First-principles data

Calculations on CsK3Bi2O5 (No. 8) with r2SCAN yield a distance to the next valence band of 0.22 eV.